Calculated properties

Compound; Space group; Case; Functional; Remark; Result
Au adatom on a free-standing 1H-MoS₂ monolayer with a single top-side S vacancy, biaxially stretched by 4%; -; where it lands from below; r²SCAN+rVV10; -; "Bader charge of Au 0.08 e; Hirshfeld moment of Au 0.03 μB; net spin moment 1 μB; shortest Au-S distance 2.24 Å"
one gold atom on an unsupported 1H-phase MoSe₂ monolayer with one selenium vacancy on the upper side; -; where it lands from below; r²SCAN+rVV10; -; "Bader charge of Au -0.07 e; Hirshfeld moment of Au 0.50 μB; net spin moment 1 μB; shortest Au-Se distance 2.77 Å"
one Au atom on free-standing pristine monolayer 1H-WSe₂, at 6% biaxial tension; -; where it lands; r²SCAN+rVV10; -; "Bader charge of Au -0.08 e; Hirshfeld moment of Au 0.52 μB; net spin moment 1 μB; shortest Au-Se distance 2.78 Å"
Au adatom on freestanding perfect graphene, biaxially stretched by 4%; -; where it lands; r²SCAN+rVV10; -; "Bader charge of Au -0.05 e; Hirshfeld moment of Au 0.75 μB; net spin moment 1 μB; shortest Au-C distance 2.27 Å"
interstitial Au in amorphous As₂Se₃; -; charge +1, mean over cells; r2SCAN; a learned potential made the glass; "Bader charge of Au (at the transition state of migration) 0.08 e; net spin moment (at the transition state of migration) 0 μB; distance from Au to its nearest atom (at the transition state of migration) 2.53 Å; strain energy of the glass (at the transition state of migration) 0.35 eV"
one Au atom on free-standing pristine monolayer GaS; -; where it lands; r²SCAN+rVV10; -; "Bader charge of Au -0.12 e; Hirshfeld moment of Au 0.70 μB; net spin moment 1 μB; shortest Au-S distance 2.36 Å"
Ni-site Au in amorphous Ni₅₀Zr₅₀; -; mean over sites; r2SCAN; a learned potential made the glass; "Bader charge of Au -1.86 e; Bader volume of Au 25.8 Å³; magnetic moment of Au 0.0 μB; distance from Au to its nearest atom 2.65 Å"
Au(111) (clean surface); -; "surface Au atom (bonded to 12 Au; 2.4 Å below the surface's top heavy atom; one of 16 alike)"; r²SCAN on r²SCAN+rVV10 geometries; the real surface's full reconstruction is left out; "Bader charge of Au (ground state) 0.03 e; Bader charge of Au (with the core hole, counting its charge) 0.38 e"
NiSi; Pnma; Au migration by the interstitial mechanism, axes b < a < c; r2SCAN; -; "Bader charge of Au (at the transition state) -1.03 e; magnetic moment of Au (at the transition state) 0.0 μB; relaxation volume (at the transition state) 25.0 Å³; shortest Au-Si distance (at the transition state) 2.29 Å; shortest Au-Ni distance (at the transition state) 2.39 Å"
Au on Ta's site in amorphous Ta2N; -; mean over sites; r2SCAN; a learned potential made the glass; "Bader charge of Au -0.85 e; Bader volume of Au 20.4 Å³; magnetic moment of Au 0.0 μB; distance from Au to its nearest atom 2.40 Å"
free-standing monolayer 1T-PtSe₂ with one Pt vacancy and one adsorbed Au atom; -; where it lands from below; r²SCAN+rVV10; -; "Bader charge of Au -0.01 e; Hirshfeld moment of Au 0.08 μB; net spin moment 1 μB; shortest Au-Pt distance 2.62 Å; shortest Au-Se distance 2.62 Å"
copper dialuminide; I4/mcm; vacancy-mediated migration of gold, on Al's site, paired with a vacancy of Al; r2SCAN; -; "Bader charge of Au (at the transition state) -1.64 e; magnetic moment of Au (at the transition state) 0.0 μB; relaxation volume (at the transition state) -0.2 Å³; shortest Au-Al distance (at the transition state) 2.60 Å; shortest Au-Cu distance (at the transition state) 2.69 Å"
Au on Ta's site in amorphous Ta36Si14N50; -; mean over sites; r2SCAN; a learned potential made the glass; "Bader charge of Au 0.14 e; Bader volume of Au 17.2 Å³; magnetic moment of Au 0.0 μB; distance from Au to its nearest atom 2.11 Å"
one gold atom on an unsupported 1H-phase TaS₂ monolayer with one sulfur vacancy on the upper side; -; where it lands from above; rev-vdW-DF2; -; "Bader charge of Au -0.40 e; Hirshfeld moment of Au 0.00 μB; net spin moment 0 μB; shortest Au-Ta distance 2.76 Å"
tantalum disilicide; P6₂22; Auᵢ diffusion; r2SCAN; -; "Bader charge of Au (in the lowest state) -2.59 e; magnetic moment of Au (in the lowest state) 0.0 μB; relaxation volume (in the lowest state) 27.8 Å³; shortest Au-Si distance (in the lowest state) 2.26 Å; shortest Au-Ta distance (in the lowest state) 2.74 Å"
interstitial Au in amorphous Ta₄N₅; -; relaxed from the largest voids, mean over sites; r2SCAN; a learned potential made the glass; "Bader charge of Au (at the easiest hop's saddle) -0.53 e; Bader volume of Au (at the easiest hop's saddle) 22.8 Å³; magnetic moment of Au (at the easiest hop's saddle) 0.0 μB; distance from Au to its nearest atom (at the easiest hop's saddle) 2.22 Å"
titanium carbide; Fm3̄m; gold substituting for titanium; r2SCAN; -; "Bader charge of Au 0.46 e; magnetic moment of Au 0.0 μB; relaxation volume 3.2 Å³; shortest Au-C distance 2.21 Å"
interstitial Au in amorphous W₄N; -; relaxed from the largest voids, mean over sites; r2SCAN; a learned potential made the glass; "Bader charge of Au (at rest) -1.00 e; Bader volume of Au (at rest) 18.8 Å³; magnetic moment of Au (at rest) 0.0 μB; distance from Au to its nearest atom (at rest) 2.56 Å"
hafnium nitride; Fm3̄m; vacancy-mediated migration of gold, on Hf's site, paired with a vacancy of Hf; r2SCAN; -; "Bader charge of Au (at the transition state) 0.01 e; magnetic moment of Au (at the transition state) 0.0 μB; relaxation volume (at the transition state) 8.4 Å³; shortest Au-N distance (at the transition state) 2.18 Å; shortest Au-Hf distance (at the transition state) 2.75 Å"
one gold atom on an unsupported 1T-HfSe₂ monolayer with two selenium vacancies, one on each side, at the closest possible distance; -; where it lands; r²SCAN+rVV10; -; "Bader charge of Au -0.69 e; shortest Au-Hf distance 2.78 Å"
interstitial Au in amorphous Ru₃₇Ta₃₇N₂₆; -; relaxed from the largest voids, mean over sites; r2SCAN; a learned potential made the glass; "Bader charge of Au (at the easiest hop's saddle) -0.92 e; Bader volume of Au (at the easiest hop's saddle) 20.9 Å³; magnetic moment of Au (at the easiest hop's saddle) 0.0 μB; distance from Au to its nearest atom (at the easiest hop's saddle) 2.44 Å"
TaC; Fm-3m; Au migration by the vacancy mechanism, on C's site, paired with a vacancy of C; r2SCAN; -; "Bader charge of Au (at the transition state) -1.00 e; magnetic moment of Au (at the transition state) 0.0 μB; relaxation volume (at the transition state) 20.4 Å³; shortest Au-C distance (at the transition state) 2.10 Å; shortest Au-Ta distance (at the transition state) 2.49 Å"
Ti-site Au in amorphous TiSi; -; mean over sites; r2SCAN; a learned potential made the glass; "Bader charge of Au -1.04 e; Bader volume of Au 21.6 Å³; magnetic moment of Au 0.0 μB; distance from Au to its nearest atom 2.50 Å"
Ti-site Au in amorphous TiN; -; mean over sites; r2SCAN; a learned potential made the glass; "Bader charge of Au -0.24 e; Bader volume of Au 20.5 Å³; magnetic moment of Au 0.0 μB; distance from Au to its nearest atom 2.19 Å"